DFT results

tetragonal Au₄Cs₆BrCl [I4/mmm] was studied in DFT-PBEsol, where its E_form equals -0.76 eV atom⁻¹.